DFT results

* Y3GaSe2(010) surface (#71), 8.6 Å film: HSEsol work function Φ 3.4 eV
* Ti5Ni3Pd3Al (#44): PBEsol cell volume per atom 14 Å^3/atom
* EuAgP (P63/mmc), neutral Eu vacancy, 24-atom cell: r²SCAN spin polarisation in the vicinity of the Fermi level 96.54 %, M_tot per cell 47.22 μ_B, highest spin moment of any atom 6.799 μ_B
* MnAu5Zn2 (Pbam): optPBE-vdW DOS near EF (about ±0.4 eV) 0.427 states/eV per atom, spin polarisation in the vicinity of the Fermi level -24.43 %, highest spin moment of any atom 3.759 μ_B